DFT results

| crystal | space group | case | functional | remark | result | expt. |
|---|---|---|---|---|---|---|
| Heusler MnCo2Si | Fm-3m | Sc substituting for Co, 1 in 16 | OFR2 | - | density of states within about 0.4 eV of the Fermi level 0.305 states/eV per atom; net spin moment of the cell 40 μB; largest spin moment on one atom 3.095 μB | - |
| A15 Mo3Ge | - | substitutional Pd on the Ge site (Pd_Ge), 1 in 8 | LDA | - | density of states within about 0.4 eV of the Fermi level 0.516 states/eV per atom | - |
| Sr2CaZn3Sn4 | P-4m2 | neutral Zn-on-Sn antisite defect (Zn_Sn) (site 2 of 3), 30-atom cell | PBEsol | - | density of states within about 0.4 eV of the Fermi level 0.329 states/eV per atom | - |
| L12 Ni3Sn | Pm-3m | Ir substituting for Ni, 8.33% Ir | PBEsol | - | density of states within about 0.4 eV of the Fermi level 0.917 states/eV per atom | - |
| BaMg4GeSi2 | P4/mmm | neutral Mg-on-Ge antisite defect (Mg_Ge), 32-atom cell | r2SCAN | - | density of states within about 0.4 eV of the Fermi level 0.213 states/eV per atom | - |
| Mg3SiGe | Pmc21 | - | AM05 | - | density of states within about 0.4 eV of the Fermi level 0.296 states/eV per atom | - |
| TiCuAl2 | R-3m | substitutional Zn on the Cu site (Zn_Cu) (next to 6 Cu and 6 Ti), 1 in 8 | HSE06 | doubtful: the average over energy may be far from the value at the Fermi level itself, and can even change the other way | density of states within about 0.4 eV of the Fermi level 0.570 states/eV per atom | - |
| CaAu2In2 | P-1 | substitutional Tl on the In site (Tl_In) (5-fold site), 1 in 12 | BEEF-vdW | - | density of states within about 0.4 eV of the Fermi level 0.333 states/eV per atom | - |
| Sc3HfAl8 | P3m1 | neutral C interstitial defect (C_i), 36-atom cell | r2SCAN | - | density of states within about 0.4 eV of the Fermi level 0.443 states/eV per atom | - |
| Ni7RhAl8 | Fd-3m | far pair | r2SCAN | - | density of states within about 0.4 eV of the Fermi level 0.432 states/eV per atom; interaction energy of the pair (negative for attraction) 0.037 eV | - |
| bcc Fe | - | - | TM | - | density of states within about 0.4 eV of the Fermi level 0.864 states/eV per atom; spin polarisation near the Fermi level 38.17 %; largest spin moment on one atom 2.104 μB | ordered moment 2.18 μB (for Fe, spin moment, 3d plus 4s, neutron diffraction) |
| Ti5Ni6Al | Immm | - | r2SCAN | - | density of states within about 0.4 eV of the Fermi level 1.014 states/eV per atom | - |